crystal  symmetry  case  theory  remark  result
BaSrCo2O6  P4/mmm  started as P4/mmm  revTPSS  -  electronic DOS in a window of about ±0.2 eV centered on the Fermi energy 0.716 states/eV per atom; spin polarization ratio near the Fermi energy -74.35 %; maximum spin magnetic moment on a single atom 1.997 μB
Ga4Al3P4As3  Imm2  -  DFT (LDA)  -  harmonic average of the effective mass of holes over crystal directions 0.239 m_0
Ni5PdIn9  P31m  -  DFT-r2SCAN  -  calculated VBM–CBM gap 0.0 eV
RuRh2Al3  P-3m1  -  DFT-PBEsol  -  cell volume per atom 13 A^3/atom
YNiCuZn  R3m  +1% uniaxial strain along [11-20]  DFT-r2SCAN  -  average lateral strain -0.344 %
Sc3MoN4  P2/c  -  DFT-r2SCAN  -  lattice parameter a 5.465 Å; unit cell dimension b 6.290 Å; unit-cell edge length c 5.371 Å; density ρ 5.463 g/cm3; mean distance to the closest neighbouring atom 2.178 Å; angle β between the conventional lattice vectors a and c 109.2 degrees
Pt2NbGe2  I4/mmm  -  DFT-HSE06  without LO-TO splitting  highest optical phonon frequency at Γ 344 1/cm
Cu6GaSb  Pmm2  at a pressure of 15 GPa  DFT-r2SCAN  -  electronic DOS in a window of about ±0.2 eV centered on the Fermi energy 0.241 states/eV per atom
TiPdGe  Pnma  -  DFT-PBEsol  -  electronic DOS in a window of about ±0.4 eV centered on the Fermi energy 0.468 states/eV per atom
ScLiAlSn  Pmmm  -  DFT-HSE06  without LO-TO splitting  highest optical phonon frequency at Γ 367 1/cm
MoCu  Pnma  -  vdW-DF3-opt1  -  electronic DOS in a window of about ±0.4 eV centered on the Fermi energy 0.683 states/eV per atom; relative total energy (Pmma phase taken as zero) 11.16 meV per atom
HfSn3S4Se2Te2  Cm  biaxial ε_∥ = -0.8%, (001) plane  rev-vdW-DF2  -  electronic DOS in a window of about ±0.4 eV centered on the Fermi energy 0.279 states/eV per atom; E(ε) − E(0) 0.705 meV per atom; average of the two in-plane principal stresses (tension taken as positive) -0.485 GPa